Calculated properties

gadolinium gold aluminum germanide GdAuAl4Ge2 (space group R-3m)
functional: PBEsol
electronic DOS in a window of about ±0.2 eV centered on the Fermi energy: 0.314 states/eV per atom
spin polarisation in the vicinity of the Fermi level: -32.41 %
maximum local spin moment: 6.957 Bohr magnetons

Y2HfCu6 intermetallic (space group P6/mmm)
functional: r2SCAN
electronic DOS in a window of about ±0.2 eV centered on the Fermi energy: 0.659 states/eV per atom

ruthenium hafnium carbide Ru2Hf2C3 (space group C2/m)
functional: PBEsol
electronic DOS in a window of about ±0.2 eV centered on the Fermi energy: 0.509 states/eV per atom

TiPd2 (space group I4/mmm), at 5 GPa
functional: LDA
electronic DOS in a window of about ±0.2 eV centered on the Fermi energy: 0.696 states/eV per atom
Fermi-surface average of vF: 3.266 10⁵ m/s

Ti2AlC MAX phase (space group P63/mmc), -3% uniaxial strain along [1-100], other dimensions held
functional: HSE06
electronic DOS in a window of about ±0.2 eV centered on the Fermi energy: 0.242 states/eV per atom
strain energy: 14.34 meV atom⁻¹
uniaxial stress (tension positive): -11.30 GPa

Ge9Sn (space group I-4), +1.6% biaxial strain in the (001) plane, other dimensions held
functional: GFN1-xTB (tight binding)
electronic DOS in a window of about ±0.2 eV centered on the Fermi energy: 0.014 states/eV per atom
strain energy: 5.951 meV atom⁻¹
avg. in-plane stress (+ = tension): 2.306 GPa

CoPdNi5 intermetallic (space group Imm2)
functional: OFR2
electronic DOS in a window of about ±0.2 eV centered on the Fermi energy: 1.249 states/eV per atom
spin polarisation in the vicinity of the Fermi level: -76.49 %
maximum local spin moment: 1.860 Bohr magnetons

Pt3HgIn2 (space group P4/mmm), +4.5% biaxial strain in the (001) plane
functional: HSE06
electronic DOS in a window of about ±0.2 eV centered on the Fermi energy: 0.318 states/eV per atom

fcc Rh, +1% uniaxial strain along [110]
functional: LDA (VWN)
electronic DOS in a window of about ±0.2 eV centered on the Fermi energy: 1.338 states/eV per atom
Fermi-surface average of vF: 6.019 10⁵ m/s

L12 PuAl3
functional: LDA (VWN)
remark: not the ground state; doubtful
electronic DOS in a window of about ±0.2 eV centered on the Fermi energy: 1.974 states/eV per atom
spin polarisation in the vicinity of the Fermi level: 72.18 %
maximum local spin moment: 4.658 Bohr magnetons

Sr2Zn4Ga3Sn intermetallic (space group P-4m2), +1.2% biaxial strain in the (110) plane
functional: r2SCAN
electronic DOS in a window of about ±0.2 eV centered on the Fermi energy: 0.340 states/eV per atom
strain energy: 1.956 meV atom⁻¹
avg. in-plane stress (+ = tension): 1.245 GPa

Ru2Ni2Ge3Si (space group Pm)
functional: r2SCAN
electronic DOS in a window of about ±0.2 eV centered on the Fermi energy: 0.313 states/eV per atom